Simulation summary

Task: estimate the r2SCAN result for LiY$_3$GeS$_7$ [P6$_3$].
Answer: nearest neighbours (Ge–S) 2.20 Å, nearest neighbours (Li–S) 2.51 Å and nearest neighbours (Y–S) 2.71 Å

Q: What does r2SCAN give for BaAg$_6$In$_4$ [P$\bar{6}$]?
A: The plasma frequency is 5.08 eV, the rms Fermi velocity is 7.02 ×10⁵ m/s, the resistivity times mean free path is 14.6 ×10⁻¹⁶ Ω m², the lowest plasma frequency is 4.74 eV, the highest plasma frequency is 5.69 eV and the resistivity times mean free path along best axis is 12.5 ×10⁻¹⁶ Ω m².